Computed values

Pt2Cu5Be5 in No. 129 by r²SCAN, for the best-conducting or the mean polarisation (remark: above a zero of ε1 at 4.10 eV that is too damped to count) → lowest plasmon excitation energy (polarization-averaged or polarized along the best-conducting direction) 16.40 eV
Ga8Sn2O15 in No. 15, wavelength: 633, thickness: 10 by r²SCAN, for the best-conducting or the mean polarisation → lowest plasmon excitation energy (polarization-averaged or polarized along the best-conducting direction) 1.12 eV
Y6Bi2O7 in P-4m2 by r²SCAN, for the best-conducting or the mean polarisation → lowest plasmon excitation energy (polarization-averaged or polarized along the best-conducting direction) 2.13 eV
La2Nb12W3O37 in No. 12, wavelength: 633, thickness: 10 by PBEsol, for the best-conducting or the mean polarisation → lowest plasmon excitation energy (polarization-averaged or polarized along the best-conducting direction) 1.77 eV
Bi2Hg4TaF12 in No. 1, wavelength: 633, thickness: 10 by r²SCAN+rVV10, for the best-conducting or the mean polarisation → lowest plasmon excitation energy (polarization-averaged or polarized along the best-conducting direction) 3.40 eV
Ba2InO in No. 63 by r²SCAN+rVV10, for the best-conducting or the mean polarisation (remark: above a zero of ε1 at 2.85 eV that is too damped to count) → lowest plasmon excitation energy (polarization-averaged or polarized along the best-conducting direction) 9.00 eV
SrNd3Te4 in Pm-3m, wavelength: 633, thickness: 10 by PBEsol, for the best-conducting or the mean polarisation (remark: above a zero of ε1 at 1.73 eV that is too damped to count) → lowest plasmon excitation energy (polarization-averaged or polarized along the best-conducting direction) 12.83 eV
LiRh3Ge6 in P-3m1 by r²SCAN, for the best-conducting or the mean polarisation (remark: above a zero of ε1 at 2.46 eV that is too damped to count) → lowest plasmon excitation energy (polarization-averaged or polarized along the best-conducting direction) 19.75 eV
Y3N2F2 in No. 166 by r²SCAN+D4, for the best-conducting or the mean polarisation → lowest plasmon excitation energy (polarization-averaged or polarized along the best-conducting direction) 2.09 eV
orthorhombic SrNbO3 by r²SCAN, for the best-conducting or the mean polarisation → lowest plasmon excitation energy (polarization-averaged or polarized along the best-conducting direction) 2.22 eV
Na2TlW2Mo2O12 in P42/nnm by r²SCAN, for the best-conducting or the mean polarisation → lowest plasmon excitation energy (polarization-averaged or polarized along the best-conducting direction) 1.97 eV
MgHf2N3 in C2/m by r²SCAN, for the best-conducting or the mean polarisation → lowest plasmon excitation energy (polarization-averaged or polarized along the best-conducting direction) 2.03 eV